First-principles data

rev-vdW-DF2 gives CH₃C(O)NCH* → CH₃C(O)NC* + H* on Ru(0001) (remark: not checked against measurements) an energy of reaction with all species adsorbed separately of -0.27 eV.

r²SCAN predicts that an extra Al atom in amorphous SnO2 (charge +3, mean over cells' lowest sites) (remark: this method missed its lab check; a learned potential made the glass) has a d_min(Al–X), X = any neighbouring atom of 1.80 angstrom.